Simulation summary

| crystal | symmetry | functional | result |
|---|---|---|---|
| barium copper arsenide (BaCu₄As₂) | R3̄m, #166 | r²SCAN | CIE L* 74; CIELAB a* (+ red, − green) 1; b* 5; CIELAB chroma C* 5 |
| MgCr₂(PO₄)₂ | P1̄, #2 | HSE | calculated minimum direct band gap 3.79 eV |
| AgPdSbS₃ | P2₁2₁2₁, #19 | r²SCAN | c-axis hole effective mass 1.1 m0; effective mass of holes in the a direction 1.1 m0; hole effective mass along [010] 1.8 m0 |
| rhodium titanium selenide (RhTi₂Se₆) | C2/m, #12 | r²SCAN+rVV10 | elastic constant C44 23.0 GPa; elastic constant C55 28.3 GPa; elastic constant C66 17.8 GPa; elastic constant C15 9.9 GPa; elastic constant C25 4.5 GPa; elastic constant C35 23.7 GPa |
| lithium gallium niobium oxide (LiGa₂NbO₆) | C2/c, #15 | r²SCAN | electron effective mass along [101̄] 0.82 m0; conduction-band effective mass along b 3.8 m0; me* at 25° from the ab-plane normal 7.3 m0 |
| Yb-Ac-Mg compound YbAc₂Mg | Fm3̄m, #225 | r²SCAN | R(450 nm) 66 %; R(550 nm) 58 %; R(633 nm) 52 %; R(650 nm) 52 % |
| RbICl₄ | I4/mcm, #140 | r²SCAN+rVV10 | distance between the nearest iodine and chlorine atoms 2.52 angstrom; distance between the nearest rubidium and chlorine atoms 3.29 angstrom |
| Ba-Ca-Mg-Zn compound BaCa₂MgZn₄ | R3̄m, #166 | r²SCAN | Drude plasma energy ħΩ_p 2.60 eV; RMS Fermi velocity 2.79 ×10⁵ m/s; ρ·λ 24.0 ×10⁻¹⁶ Ω m²; lowest Drude plasma frequency 2.52 eV; max. plasma freq. 2.75 eV; ρλ product along the best axis 22.1 ×10⁻¹⁶ Ω m² |
| Nb-Mo-Fe compound NbMoFe₄ | F4̄3m, #216 | r²SCAN | ⟨V_Bader⟩(Nb) 14.2 Å^3; ⟨V_Bader⟩(Mo) 16.6 Å^3; ⟨V_Bader⟩(Fe) 12.3 Å^3 |
| Ca3GaSi3 | Imm2 | r²SCAN | λ at the reflectance dip 670 nm; reflectivity at the dip wavelength 29 % |
| Hf-V-Sn compound HfVSn₄ | I4/mcm, #140 | r²SCAN | worst-axis ρ0λ 25.0 ×10⁻¹⁶ Ω m²; degree of transport spin polarisation -35 % |
| alpha-potassium aluminium hydride | - | r²SCAN | energy separation between the two highest valence bands 0.00 eV |
| cadmium manganese plutonium oxide (Cd₂MnPuO₆) | R3̄, #148 | r²SCAN+U | distance between the nearest manganese and oxygen atoms 1.92 angstrom; distance between the nearest cadmium and oxygen atoms 2.19 angstrom; distance between the nearest plutonium and oxygen atoms 2.22 angstrom |
| calcium iridium silicide (CaIr₃Si₂) | Imma, #74 | r²SCAN | E_f -0.88 eV atom⁻¹ |
| Co₆OF₁₁ | Amm2, #38 | r²SCAN+U | m(O) 0.34 μB |
| palladium monoselenide (PdSe) | R3m, #160 | r²SCAN | CIE L* 81; CIELAB a* (+ red, − green) 0.00; b* 2; CIELAB chroma C* 2 |
| cesium lithium titanium fluoride (Cs₂LiTiF₆) | C2/m, #12 | r²SCAN+U shifted to the HSE06 gap | 589 nm refractive index along an indicatrix axis inclined at 16° to a 1.51; refractive index at 589 nm for light polarized along b 1.51; refractive index (589 nm, 17° from c) 1.52 |
| ZrPTe | P4/nmm | r²SCAN+rVV10 | ε2^inter(0.5 eV) 13; ε2^inter(0.75 eV) 7.5; ε2^inter(1 eV) 7.1; ε2^inter(1.25 eV) 8.7; ε2^inter(1.5 eV) 7.9; ε2^inter(2 eV) 7.8 |
| Li-Sm-Bi compound Li₃SmBi₂ | P3̄m1, #164 | r²SCAN | G-modulus 31.5 GPa; Young's modulus of elasticity 75.3 GPa; negative ratio of transverse to axial strain 0.19; ρ 7.01 g/cm^3; bulk modulus −V(∂P/∂V) 41.1 GPa; universal anisotropy index A^U 0.98 |
| Sc₈C₃As₂ | C2/m, #12 | r²SCAN | cell volume per atom 19.3 Å³/atom |
| C₁₁H₁₆Cl₂N₂O₂Zn | P1̄, #2 | HSE | calculated minimum direct band gap 3.52 eV; calculated Eg^SOC 3.50 eV |
| C₃₀H₃₅N₃O₄ | P1, #1 | HSE | calculated band gap Eg 4.39 eV |
| scandium zirconium germanide (ScZrGe₂) | Amm2, #38 | r²SCAN | elastic constant C44 61.6 GPa; elastic constant C55 31.1 GPa; elastic constant C66 127 GPa |
| Y2Au4CdIn | P4/mmm | r²SCAN | occupation n_4d per Y atom 2.3; Y 4d-band center vs. EF (occupied states) -2.90 eV; occupation n_5d per Au atom 9.6; Au 5d-band center vs. EF (occupied states) -4.82 eV; occupation n_4d per Cd atom 10; Cd 4d-band center vs. EF (occupied states) -9.13 eV |